Calculated properties

| Compound | System | Functional | Remark | Energy of the crystal that it was cut from relative to the bulk wurtzite (P63mc) phase [meV per cation] |
|---|---|---|---|---|
| 10-cation-layer free-standing (110) slab of NaCl-type GaN (Fm-3m) | without adsorbed species | one-shot HSE06 on r2SCAN+rVV10 orbitals and geometries | not checked against measurements | 971.7 |